Calculated properties

DD-r2SCAN predicts that the niobium-vacancy pair (Nb_Hf–v_O) in m-hafnium oxide (at the O site with 4 Hf neighbors (average distance 2.20 Å), spin moment 1 μB in the 0 charge state and 2 μB in the -1 charge state) (remark: the host also self-traps holes; such values missed their lab check) has a vertical emission energy if radiative (hole capture at charge -1) of 4.15 eV and a vertical photoionization energy (hole release from charge 0) of 5.80 eV.